DFT results

1. KDP-type H6AsNO4, Si_As center, 1-in-4 replacement: r²SCAN (remark: doubtful: the cell's symmetry or starting geometry may have kept it from a lower structure) largest local magnetic moment (spin contribution) 0.193 μ_B
2. LiSrBO3 (space group No. 14), Ge_B center, 1-in-4 replacement: HSE calculated largest eigenvalue gap in the neighborhood of the Fermi level 2.573 eV, calculated occupied-unoccupied gap 2.071 eV, net spin magnetisation per cell 1 μ_B, largest local magnetic moment (spin contribution) 0.133 μ_B; vs measured: LiSrBO3 (P21/c): optical gap = 5.81 eV (powder, sol-gel phosphor host, Gd-doped samples studied, diffuse reflectance)
3. Li4Sr3Ge2N6 (space group No. 12): rev-vdW-DF2 calculated largest eigenvalue gap in the neighborhood of the Fermi level 2.194 eV, calculated occupied-unoccupied gap 2.194 eV
4. Cd4ZnS4Se (space group No. 8): TPSSh calculated largest eigenvalue gap in the neighborhood of the Fermi level 1.955 eV, calculated occupied-unoccupied gap 1.955 eV
5. Ba4Zn2PNAs2 (space group Pm): PBEsol+D3(BJ) mean atomic volume 26.7 Å³/atom
6. D022 VAl3 (space group No. 139), Zn_Al center (site 2 of 2), 1-in-27 replacement: PBEsol+DMFT largest long-lived d-shell local moment in the paramagnetic state 0.220 μ_B, largest unscreened (instantaneous) d-shell local moment 1.860 μ_B
7. ZrIrPt2 (space group No. 123), Na_Zr center, 1-in-8 replacement: SG4 (remark: doubtful: it includes the strain energy of another functional's geometry) substitutional energy 4.29 eV
8. Pd2AuCuSn4 (space group P-3m1), (11-20) surface, 10.3 Å film: r²SCAN surface formation energy 0.93 J m⁻²
9. MgHgZn2Te2Se2 (space group No. 5): HSE energy of mixing ΔE_mix (reference states: MgHgZn2Se4 and MgHgZn2Te4, both in space group I-42m) 9.682 meV/atom
10. MgScZr, slab cut parallel to the (100) plane, ≈8 Å thick, Mg → Al substitution at the outermost Mg sites: r²SCAN mean density of states in a window of roughly ±0.2 eV centred on EF 0.989 states/eV per atom
11. In7P3As3Sb (space group No. 44), Sb_P^0 center (site 2 of 3), 28-atom host supercell, chemical potentials taken from the elemental phases: r2SCAN+D3(BJ) defect formation enthalpy ΔHf 0.48 eV
12. Ti6Rh7Al16 (space group Fm-3m), V substituting for Ti, 1 in 6: HISS mean density of states in a window of roughly ±0.4 eV centred on EF 0.293 states/eV per atom
13. HfZrTiN2 (space group Cm): r²SCAN (remark: doubtful: two programs disagree under PBEsol) optical extinction coefficient at a wavelength of 589 nm 2.912
14. HfCl2Br2 (space group P2/c): r²SCAN calculated band gap 3.76 eV
15. Nb2CrFe3 (space group P63/mmc): WC (remark: doubtful) mean density of states in a window of roughly ±0.4 eV centred on EF 1.347 states/eV per atom, degree of spin polarisation around EF -9.08 %, largest local magnetic moment (spin contribution) 1.534 μ_B
16. Cd5S3SeTe (space group No. 44), (100)-oriented surface, 8.5 Å slab: MACE-MPA-0+D3(BJ) (machine-learned potential) surface formation energy 0.43 J m⁻²